Task: estimate the r²SCAN+rVV10 result for an unsupported 6-cation-layer HfO2 (100) slab cleaved from the antipolar Pbca phase (indexed on a 10.0 × 5.2 × 5.0 Å cell, in-plane lattice relaxed, with areas as cut, bare) (remark: not checked against measurements).
Answer: effective coordination number (ECN) in cation layer 1 from the surface, top and bottom averaged 5.4, effective coordination number (ECN) in cation layer 2 from the surface, top and bottom averaged 6.8 and effective coordination number (ECN) in cation layer 3 from the surface, top and bottom averaged 6.9

Task: estimate the r²SCAN+rVV10 result for an unsupported 5-cation-layer ZrO2 (211) slab cleaved from the antipolar Pbca phase (indexed on a 10.1 × 5.3 × 5.1 Å cell, at +3% biaxial strain, bare) (remark: not checked against measurements).
Answer: effective coordination number (ECN) in cation layer 1 from the surface, top and bottom averaged 5.2, effective coordination number (ECN) in cation layer 2 from the surface, top and bottom averaged 6.7 and effective coordination number (ECN) in cation layer 3 from the surface, top and bottom averaged 6.8

Q: What does r²SCAN+rVV10 give for a free-standing (110) film of 8 cation layers cut from tetragonal (P42/nmc) Hf0.5Zr0.5O2 (indexed on a 3.6 × 3.6 × 5.2 Å cell, Hf and Zr in alternate planes, with 2 H2O taken up on each face per 26 Å² cell) (remark: not checked against measurements; it may have no barrier to the lower form; only metastable)?
A: The effective coordination number (ECN) in cation layer 1 from the surface, top and bottom averaged is 7.6, the effective coordination number (ECN) in cation layer 2 from the surface, top and bottom averaged is 6.3, the effective coordination number (ECN) in cation layer 3 from the surface, top and bottom averaged is 6.9 and the effective coordination number (ECN) in cation layer 4 from the surface, top and bottom averaged is 6.7.